Computed values

zinc-blende InN, electron transport / r²SCAN with spin–orbit coupling (remark: The undoped crystal's own electrons and holes change the coefficient by 10 μV/K or more up to 10¹⁸ per cm³ at 300 K, up to 10¹⁹ at 600 K and up to 10¹⁹ at 900 K, and the second set's often at heavier doping and lower temperature too. Those values hang on the gap, and on giving electrons and holes the same relaxation time. r2SCAN can close a real gap. HSE06 gives these bands a gap of 0.48 eV) / Seebeck coefficient (1e+18 cm⁻³ doping, 600 K) -55 μV/K / Seebeck coefficient (1e+19 cm⁻³ doping, 600 K) -72 μV/K
Rb₆OBr₄ (R3̄c), hole transport / HSE06 with spin–orbit coupling (remark: The holes are so heavy that they may hop rather than move in bands, which the calculation assumes) / Seebeck coefficient (1e+18 cm⁻³ doping, 600 K) 816 μV/K / Seebeck coefficient (1e+19 cm⁻³ doping, 600 K) 617 μV/K / Seebeck coefficient (1e+20 cm⁻³ doping, 600 K) 418 μV/K / Seebeck coefficient (1e+21 cm⁻³ doping, 600 K) 216 μV/K
Al₂La₆GeS₁₄ (P3), electron transport / r²SCAN with spin–orbit coupling / Seebeck coefficient (1e+18 cm⁻³ doping, 600 K) -717 μV/K / Seebeck coefficient (1e+19 cm⁻³ doping, 600 K) -519 μV/K / Seebeck coefficient (1e+20 cm⁻³ doping, 600 K) -319 μV/K / Seebeck coefficient (1e+21 cm⁻³ doping, 600 K) -112 μV/K
AlScSr₂S₅ (Cmc2₁), electron transport / HSE06 with spin–orbit coupling / Seebeck coefficient (1e+18 cm⁻³ doping, 600 K) -545 μV/K / Seebeck coefficient (1e+19 cm⁻³ doping, 600 K) -348 μV/K / Seebeck coefficient (1e+20 cm⁻³ doping, 600 K) -166 μV/K / Seebeck coefficient (1e+21 cm⁻³ doping, 600 K) -31 μV/K
K2NaGaP2 (Ibam), holes / r²SCAN with spin–orbit coupling / Seebeck coefficient (1e+18 cm⁻³ doping, 600 K) 767 μV/K / Seebeck coefficient (1e+19 cm⁻³ doping, 600 K) 569 μV/K / Seebeck coefficient (1e+20 cm⁻³ doping, 600 K) 371 μV/K / Seebeck coefficient (1e+21 cm⁻³ doping, 600 K) 177 μV/K
ZrAg₂BaS₄ (I222), electron transport / HSE06 with spin–orbit coupling / Seebeck coefficient (1e+18 cm⁻³ doping, 600 K) -612 μV/K / Seebeck coefficient (1e+19 cm⁻³ doping, 600 K) -414 μV/K / Seebeck coefficient (1e+20 cm⁻³ doping, 600 K) -226 μV/K / Seebeck coefficient (1e+21 cm⁻³ doping, 600 K) -90 μV/K
Cr₄BiAgO₁₄ (I4), electron transport / HSE06 with spin–orbit coupling (remark: The electrons are so heavy that they may hop rather than move in bands, which the calculation assumes) / Seebeck coefficient (1e+18 cm⁻³ doping, 600 K) -781 μV/K / Seebeck coefficient (1e+19 cm⁻³ doping, 600 K) -582 μV/K / Seebeck coefficient (1e+20 cm⁻³ doping, 600 K) -384 μV/K / Seebeck coefficient (1e+21 cm⁻³ doping, 600 K) -185 μV/K
HfTi2Ni4Sb4 (I-42m), electrons / r²SCAN with spin–orbit coupling (remark: The undoped crystal's own electrons and holes change the coefficient by 10 μV/K or more up to 10¹⁸ per cm³ at 600 K and up to 10¹⁹ at 900 K, and the second set's often at heavier doping and lower temperature too. Those values hang on the gap, and on giving electrons and holes the same relaxation time. HSE06 gives these bands a gap of 0.88 eV) / Seebeck coefficient (1e+18 cm⁻³ doping, 600 K) -618 μV/K / Seebeck coefficient (1e+19 cm⁻³ doping, 600 K) -492 μV/K / Seebeck coefficient (1e+20 cm⁻³ doping, 600 K) -298 μV/K / Seebeck coefficient (1e+21 cm⁻³ doping, 600 K) -124 μV/K
ZnIn2GeN4 (I-42m), holes / HSE06 with spin–orbit coupling / Seebeck coefficient (1e+18 cm⁻³ doping, 600 K) 719 μV/K / Seebeck coefficient (1e+19 cm⁻³ doping, 600 K) 522 μV/K / Seebeck coefficient (1e+20 cm⁻³ doping, 600 K) 328 μV/K / Seebeck coefficient (1e+21 cm⁻³ doping, 600 K) 160 μV/K
Cd₂OsC₆N₆ (P3̄1m), hole transport / HSE06 with spin–orbit coupling / Seebeck coefficient (1e+18 cm⁻³ doping, 600 K) 649 μV/K / Seebeck coefficient (1e+19 cm⁻³ doping, 600 K) 451 μV/K / Seebeck coefficient (1e+20 cm⁻³ doping, 600 K) 261 μV/K / Seebeck coefficient (1e+21 cm⁻³ doping, 600 K) 109 μV/K
Ba2AgCuS2F2 (P-4m2), electrons / r²SCAN with spin–orbit coupling / Seebeck coefficient (1e+18 cm⁻³ doping, 600 K) -471 μV/K / Seebeck coefficient (1e+19 cm⁻³ doping, 600 K) -277 μV/K / Seebeck coefficient (1e+20 cm⁻³ doping, 600 K) -110 μV/K
BaPtF6 (R-3m), electrons / HSE06 with spin–orbit coupling / Seebeck coefficient (1e+18 cm⁻³ doping, 600 K) -830 μV/K / Seebeck coefficient (1e+19 cm⁻³ doping, 600 K) -632 μV/K / Seebeck coefficient (1e+20 cm⁻³ doping, 600 K) -434 μV/K / Seebeck coefficient (1e+21 cm⁻³ doping, 600 K) -243 μV/K
In₂Ca₃P₄ (Pnnm), electron transport / r²SCAN with spin–orbit coupling / Seebeck coefficient (1e+18 cm⁻³ doping, 600 K) -567 μV/K / Seebeck coefficient (1e+19 cm⁻³ doping, 600 K) -370 μV/K / Seebeck coefficient (1e+20 cm⁻³ doping, 600 K) -184 μV/K / Seebeck coefficient (1e+21 cm⁻³ doping, 600 K) -44 μV/K
Ge₃Te₂Se (P3m1), electron transport / r²SCAN with spin–orbit coupling (remark: The undoped crystal's own electrons and holes change the coefficient by 10 μV/K or more up to 10¹⁸ per cm³ at 600 K and up to 10¹⁹ at 900 K, and the second set's often at heavier doping and lower temperature too. Those values hang on the gap, and on giving electrons and holes the same relaxation time. r2SCAN usually makes a gap too narrow. HSE06 gives these bands a gap of 0.57 eV) / Seebeck coefficient (1e+18 cm⁻³ doping, 600 K) -360 μV/K / Seebeck coefficient (1e+19 cm⁻³ doping, 600 K) -348 μV/K / Seebeck coefficient (1e+20 cm⁻³ doping, 600 K) -186 μV/K / Seebeck coefficient (1e+21 cm⁻³ doping, 600 K) -115 μV/K
WHfMgO₆ (P4₂nm), electron transport / r²SCAN with spin–orbit coupling / Seebeck coefficient (1e+18 cm⁻³ doping, 600 K) -757 μV/K / Seebeck coefficient (1e+19 cm⁻³ doping, 600 K) -558 μV/K / Seebeck coefficient (1e+20 cm⁻³ doping, 600 K) -360 μV/K / Seebeck coefficient (1e+21 cm⁻³ doping, 600 K) -167 μV/K
Ti₃Sc₄O₁₂ (P1), electron transport / HSE06 with spin–orbit coupling / Seebeck coefficient (1e+18 cm⁻³ doping, 600 K) -754 μV/K / Seebeck coefficient (1e+19 cm⁻³ doping, 600 K) -555 μV/K / Seebeck coefficient (1e+20 cm⁻³ doping, 600 K) -358 μV/K / Seebeck coefficient (1e+21 cm⁻³ doping, 600 K) -169 μV/K